DFT results

At the PBE level, the (010) CHf$_{2}$N surface (space group Pmmn) (4.6 Å slab) shows an average DOS within approximately ±0.2 eV of the Fermi level of 0.353 states/eV per atom.
At the LDA level, CdMgO$_{4}$Zn$_{2}$ (space group Amm2) shows a formation energy of -1.88 eV atom⁻¹.